Simulation summary

AuFe4Zr [#216], -1.5% biaxial strain in the (001) plane; DFT-PBEsol; net moment 1.2 μB per atom
KNaO [#160]; MACE-MPA-0 (machine-learned potential) (remark: without LO-TO splitting); top optical phonon 270 cm⁻¹
As2B3InP2 [#38]; optB88-vdW; density of states within about 0.2 eV of the Fermi level 0.025 states/eV per atom
VAuAl [P63/mmc]; HSE12 (remark: not the ground state); density of states within about 0.2 eV of the Fermi level 0.222 states/eV per atom; spin polarisation near the Fermi level 10.69 %; shear modulus (Hill average) 64.73 GPa; Young's modulus (Hill average) 165.2 GPa; elastic constant C11 265.0 GPa; elastic constant C12 100.4 GPa
CrMn3Mo2 [#166]; r²SCAN+rVV10; density of states within about 0.2 eV of the Fermi level 1.362 states/eV per atom
CsErS2 [#166]; SevenNet-0+D3(BJ) (machine-learned potential); volume 28 Å³ per atom
AlAs5Ga2Tl2 [#160], on the lattice of Tl2Ga2AlSb5; mTASK; density of states within about 0.2 eV of the Fermi level 0.048 states/eV per atom
Ag3InSr2 [#8]; hybrid DFT (HSE06); calculated band gap 0.0 eV
Al2AsBi2In [#156]; DFT-PBEsol; elastic constant C33 85.72 GPa; elastic constant C44 18.44 GPa; Poisson's ratio (Hill average) 0.314; longitudinal speed of sound in a polycrystal 3.460 km/s; transverse speed of sound in a polycrystal 1.800 km/s; elastic Debye temperature 191.8 K
RuB (ruthenium monoboride) [#71]; r²SCAN+SOC; volume 10 Å³ per atom
GeMgN2O8 [#12]; DFT-PBEsol; volume 9 Å³ per atom
Al4HfIr5 [#123]; r²SCAN+SOC; density of states within about 0.2 eV of the Fermi level 0.189 states/eV per atom
Ta3Ni [Pm-3n], on the lattice of V3Ni; MS-B86bl; calculated band gap 0.0 eV
ordered Ga0.2Al0.8As0.4Sb0.6 [#119]; vdW-DF-cx (remark: doubtful: it includes the strain energy of another functional's geometry); energy of formation -0.2 eV per atom
Rh3Zn [#221]; DFT (r2SCAN); energy of formation -0.1 eV per atom
Au2CdSiTe4 [#121]; DFT (r2SCAN); density 7.018 g/cm³; mean distance to the nearest neighbour 2.642 Å; lattice constant a 6.327 Å; lattice constant c 12.35 Å; mean distance from Au to its 4 nearest neighbours 2.727 Å